* RhH(PF3)4 on the Al/Rh-terminated (110) surface of RhAl: rev-vdW-DF2 (remark: this method missed its lab check on binding energies) harmonic free energy of adsorption at 10 Pa (200 °C) 0.80 eV, harmonic free energy of adsorption at 10 Pa (300 °C) 1.08 eV, harmonic free energy of adsorption at 10 Pa (400 °C) 1.35 eV
* H2O adsorbed on the Mo (110) facet: optB88-vdW//rev-vdW-DF2 (remark: the same calculation in rev-vdW-DF2 missed its lab check on binding energies) harmonic free energy of adsorption at 10 Pa (200 °C) 0.38 eV, harmonic free energy of adsorption at 10 Pa (300 °C) 0.59 eV, harmonic free energy of adsorption at 10 Pa (400 °C) 0.79 eV
* CH3OH adsorbed on the Ru (10-11) facet: optB88-vdW//rev-vdW-DF2 (remark: the same calculation in rev-vdW-DF2 missed its lab check on binding energies) harmonic free energy of adsorption at 10 Pa (200 °C) 0.32 eV, harmonic free energy of adsorption at 10 Pa (300 °C) 0.55 eV, harmonic free energy of adsorption at 10 Pa (400 °C) 0.78 eV
* MoOBr4(ads) on Si-terminated MoSi2(112), tetragonal phase: rev-vdW-DF2 (remark: this method missed its lab check on binding energies; the surface itself rearranges; some starts fell apart, so it may be short-lived) harmonic free energy of adsorption at 10 Pa (200 °C) -2.06 eV, harmonic free energy of adsorption at 10 Pa (300 °C) -1.78 eV, harmonic free energy of adsorption at 10 Pa (400 °C) -1.50 eV
* atomic Br adsorbed on N/Ti-terminated TiN(100): RPBE//rev-vdW-DF2 (remark: the same calculation in rev-vdW-DF2 missed its lab check on binding energies) harmonic free energy of adsorption at 10 Pa (200 °C) -2.14 eV, harmonic free energy of adsorption at 10 Pa (300 °C) -1.94 eV, harmonic free energy of adsorption at 10 Pa (400 °C) -1.74 eV
* SiCl3N(CH3)2 adsorbed on Si-terminated CoSi2(111): r²SCAN+rVV10//rev-vdW-DF2 (remark: the same calculation in rev-vdW-DF2 missed its lab check on binding energies) harmonic free energy of adsorption at 10 Pa (200 °C) 0.70 eV, harmonic free energy of adsorption at 10 Pa (300 °C) 0.97 eV, harmonic free energy of adsorption at 10 Pa (400 °C) 1.24 eV
* CH3CH2CHCH2 adsorbed on the Ir (211) facet: optB88-vdW//rev-vdW-DF2 (remark: the same calculation in rev-vdW-DF2 missed its lab check on binding energies) harmonic free energy of adsorption at 10 Pa (200 °C) -0.79 eV, harmonic free energy of adsorption at 10 Pa (300 °C) -0.52 eV, harmonic free energy of adsorption at 10 Pa (400 °C) -0.25 eV
* CH3NCH2(ads) on nitrogen-terminated ε-TaN(10-11): r²SCAN+rVV10//rev-vdW-DF2 (remark: the same calculation in rev-vdW-DF2 missed its lab check on binding energies) harmonic free energy of adsorption at 10 Pa (200 °C) -2.21 eV, harmonic free energy of adsorption at 10 Pa (300 °C) -1.94 eV, harmonic free energy of adsorption at 10 Pa (400 °C) -1.66 eV
* Ni(tmeda)Cl2 adsorbed on Al/Ni-terminated NiAl(110), tmeda: tetramethylethylenediamine: rev-vdW-DF2 (remark: this method missed its lab check on binding energies) harmonic free energy of adsorption at 10 Pa (200 °C) -0.34 eV, harmonic free energy of adsorption at 10 Pa (300 °C) -0.08 eV, harmonic free energy of adsorption at 10 Pa (400 °C) 0.17 eV
* atomic I adsorbed on Ni/Si-terminated NiSi(010) (axes b < a < c): optB88-vdW//rev-vdW-DF2 (remark: the same calculation in rev-vdW-DF2 missed its lab check on binding energies) harmonic free energy of adsorption at 10 Pa (200 °C) -1.68 eV, harmonic free energy of adsorption at 10 Pa (300 °C) -1.48 eV, harmonic free energy of adsorption at 10 Pa (400 °C) -1.28 eV
* SiI4 bound to the Si-terminated (210) face of TiSi (unit cell with b < c < a): r²SCAN+rVV10//rev-vdW-DF2 (remark: the same calculation in rev-vdW-DF2 missed its lab check on binding energies; an adsorbate has partly split; some starts fell apart, so it may be short-lived) harmonic free energy of adsorption at 10 Pa (200 °C) -1.38 eV, harmonic free energy of adsorption at 10 Pa (300 °C) -1.13 eV, harmonic free energy of adsorption at 10 Pa (400 °C) -0.88 eV
* CH3CH(CH3)NH2 adsorbed on the Rh (111) facet: RPBE//rev-vdW-DF2 (remark: the same calculation in rev-vdW-DF2 missed its lab check on binding energies) harmonic free energy of adsorption at 10 Pa (200 °C) 0.82 eV, harmonic free energy of adsorption at 10 Pa (300 °C) 1.08 eV, harmonic free energy of adsorption at 10 Pa (400 °C) 1.33 eV